amorphous InGaZnO4 (cooled at 3 K/ps), O atom (bonded to 1 In, 2 Ga and 1 Zn at 1.91 to 2.23 Å), defect-free, quenched sample 1 | r2SCAN with semicore states (remark: such values missed their lab check; a learned potential made the glass) | quadrupole coupling C_Q of ¹⁷O: -2.89 MHz